monoclinic ZrTi2SnS8 [P2/m], Sn_Ti^× defect (site 2 of 2), 24 atoms per supercell, pure elements as reference
functional: r2SCAN+D3(BJ)
formation energy: 3.33 eV

monoclinic CsHg2TlTe2Se2 [C2]
functional: r²SCAN
volume: 39.2 Å³ per atom

Ta2WB2, (100) film, about 12 Å thick (on the ordered crystal's own axes), with Ti for the outermost Ta
functional: HSE
work function: 3.96 eV

rhombohedral Y8As4PSe3 [R-3m], O_i^× defect, cell size N_atoms = 32
functional: LDA
density of states within about 0.4 eV of the Fermi energy: 0.232 states/eV per atom

SrCuBi [P63/mmc], Pd substituting for Cu, 1 in 8
functional: r²SCAN
unit-cell edge length a: 4.626 Å
c lattice constant: 9.009 Å
mean dopant–neighbour distance over the 3 closest atoms: 2.732 Å
ΔV/V (per-atom volumes): 0.376 %

Ba2ZnAl2 [Immm], (010) surface, 13.7 Å film
functional: GGA-PBEsol
work function: 3.14 eV

Tl2PtCl6 [Fm-3m], Br substituting for Cl, 1 in 24
functional: HISS
theoretical largest Eg near the Fermi energy: 3.393 eV
theoretical energy separation between the highest filled and lowest empty states: 3.393 eV

rhombohedral YSiO [R-3m], Va_Si^× defect, 24 atoms per supercell, pure elements as reference
functional: r²SCAN
remark: doubtful
formation energy: 2.10 eV

tetragonal TiVO4 [I41md], (100) facet, film thickness 9.7 Å
functional: HSE
remark: doubtful
electron affinity: 5.09 eV

monoclinic Cu2ZnSiSSe3 [Cm], (010) facet, film thickness 7.7 Å
functional: r2SCAN+rVV10
surface energy: 0.71 J/m²

orthorhombic Ba4La4SbAs3 [Amm2]
functional: PET-OMat-S (machine-learned potential)
isotropic shear modulus μ (Hill approximation): 15.26 GPa
VRH Young's modulus: 39.19 GPa
ω_max(Γ) of the simulation cell: 125.2 1/cm
mixing enthalpy with respect to I4/mmm BaLaSb and I4/mmm BaLaAs: 5.809 meV per atom
polycrystalline Poisson's ratio ν (Hill average): 0.284
longitudinal sound speed in the polycrystalline material: 2.984 km/s

laurionite-type BaHOCl, H_i^× defect, cell size N_atoms = 32
functional: r²SCAN
maximum host-atom displacement Δr_max: 1.647 Å

TiCoPtAl [I-4m2], neutral Ti-on-Al antisite, 32-atom cell, from the pure elements
functional: PET-OMat-S (machine-learned potential)
formation energy: 1.04 eV

monoclinic Bi2Sb2SeTe5 [C2/m], Va_Bi^× defect, cell size N_atoms = 30
functional: HSE06+D3(BJ)
theoretical largest Eg near the Fermi energy: 0.311 eV
theoretical energy separation between the highest filled and lowest empty states: 0.000 eV

tetragonal Mn2AgSnSe4 [I-42m], Pb_Sn defect, on 1 of 4 sublattice sites
functional: GGA-PBEsol
density of states within about 0.4 eV of the Fermi energy: 0.262 states/eV per atom
net spin magnetization integrated over the cell: 0.000 μB
maximum local spin moment: 3.895 μB

tetragonal RhPt2 [I41/amd], (001) facet, film thickness 11.6 Å
functional: r²SCAN
theoretical band gap: 0.00 eV

orthorhombic Ta5Rh [Cmmm]
functional: optPBE-vdW
density of states within about 0.4 eV of the Fermi energy: 0.808 states/eV per atom

Sc5In2Al [I4/mmm], (100) surface, 4.5 Å film
functional: LDA
density of states within about 0.2 eV of the Fermi energy: 1.372 states/eV per atom

hexagonal AuInSn [P63mc], Va_Sn^× defect, cell size N_atoms = 24
functional: TM
density of states within about 0.4 eV of the Fermi energy: 0.433 states/eV per atom

cubic MgHfPtZn [F-43m], (110) facet, film thickness 6.8 Å
functional: r²SCAN
average distance from each atom to its closest neighbor: 2.697 Å
height difference between the highest and lowest nuclei in the film: 5.126 Å
minimum interatomic distance: 2.578 Å

Co3Pd [Pm-3m], (111) surface, 8.3 Å film
functional: v2-sregTM
work function: 4.97 eV

tetragonal YBiV2O8 [I-4m2], (100) facet, film thickness 3.6 Å
functional: HSE12+SOC
ionization energy: 8.12 eV

orthorhombic Ca2Pt3PdSi4 [C222], Pd_Ca^× defect, 30 atoms per supercell, pure elements as reference
functional: HSE
remark: doubtful: it includes the strain energy of another functional's geometry
formation energy: 2.34 eV

tetragonal RuIr3 [P4/mmm], (110) facet, film thickness 7.6 Å
functional: HISS
density of states within about 0.2 eV of the Fermi energy: 0.880 states/eV per atom